PdBi2 (Pa-3), neutral antisite palladium on the bismuth sublattice, 24-atom cell, Bi-rich; MS2 (remark: doubtful: it includes the strain energy of another functional's geometry); defect formation energy: 2.02 eV
Sn2S3Te (P1), neutral O interstitial, 24-atom cell, from the pure elements; r2SCAN+D3(BJ); defect formation energy: -1.13 eV
Rh7Lu4Ge6 (Im-3m), neutral rhodium vacancy (6-fold site), 34-atom cell, from the pure elements; r2SCAN+SOC (remark: doubtful: it includes the strain energy of another functional's geometry); defect formation energy: 3.53 eV
Ga3Zn4PdLa2 (P-4m2), neutral antisite gallium on the lanthanum sublattice, 30-atom cell, from the pure elements; OFR2 (remark: doubtful: it includes the strain energy of another functional's geometry); defect formation energy: 3.58 eV
Zr2Pt3PdSi4 (P-4m2), neutral Zr interstitial, 40-atom cell, from the pure elements; PET-OMat-S (machine-learned potential); defect formation energy: 3.79 eV
Cu5RuTi6 (P4mm), neutral titanium vacancy (site 6 of 6), 48-atom cell, from the pure elements; vdW-DF2 (remark: doubtful: it includes the strain energy of another functional's geometry); defect formation energy: 1.41 eV
TaHf4VC6 (P1), neutral hafnium vacancy (site 2 of 4), 36-atom cell, from the pure elements; vdW-DF (remark: doubtful: it includes the strain energy of another functional's geometry); defect formation energy: 6.50 eV
La4PoTe3 (Pm-3m), neutral tellurium vacancy, 32-atom cell, from the pure elements; PET-MAD-S 1.6 (machine-learned potential); defect formation energy: 4.16 eV